Simulation summary

Q: What does r²SCAN give for PbGa12O19 [P63/mmc]?
A: The nearest-neighbour Ga–O distance is 1.84 Å and the nearest-neighbour Pb–O distance is 2.82 Å.